Computed values

r2SCAN predicts that Y4Ga12Al [Im-3m] has a formation energy of -0.52 eV/atom.

r2SCAN+rVV10 gives the (010) surface plane of TiAs2O7 (titanium pyroarsenate) [C2/c] a surface energy of 0.99 J/m2.

r2SCAN+rVV10 predicts that Ca2VO3 [P-3m1] has a density of 4.11 g/cm³, an energy above competing phases of 33 meV/atom and a cohesive energy of 5.91 eV/atom.

r2SCAN+rVV10 predicts that the (001) surface of Sc4CSb2 [I4/mmm] has a work function of 3.05 eV.

HSE06 gives Hg8Zn3NiTe12 [P1] a calculated band gap of 0.74 eV.

HSE06 gives Ag2AlBO4 [I-4] a magnetic moment of 0.00 μB/atom.

r2SCAN+rVV10, quasi-harmonic to first order predicts that BaCuSn3 [I4mm] has a mean linear thermal expansion at 300 K by r2SCAN of 16.3 10⁻⁶/K, a mean linear thermal expansion from 300 to 1000 K by r2SCAN of 16.7 10⁻⁶/K, a mean Grüneisen parameter at 300 K by r2SCAN of 1.75 and a thermal pressure coefficient at 300 K by r2SCAN of 2.69 MPa/K.

G0W0 from r2SCAN (with r2SCAN's spin-orbit coupling added) predicts that Tl3VSe2S2 [Fmm2] has a calculated least direct gap by G0W0 with spin-orbit coupling of 2.25 eV and a calculated excess of the least direct gap over the band gap by G0W0 with spin-orbit coupling of 0.00 eV.

r2SCAN gives Pt8Al [I4/mmm] a bulk modulus of 262 GPa.

r2SCAN gives Hf4CoBi2 [I4/mcm] a magnetic moment of 0.00 μB/atom.

r2SCAN gives orthorhombic GdVO3 an elongation of the equilibrium shape of 1.04, a flatness of the equilibrium shape of 1.05, a mean surface energy of the equilibrium shape of 1.479 J/m², a formation energy of a 5 nm particle of -3.115 eV per atom and a sphericity of the equilibrium shape of 0.94.

r2SCAN gives a neutral oxygen-site vacancy (V_O) in PtGaO4 [I41md] a change of the net moment by a vacancy of -1.78 μB.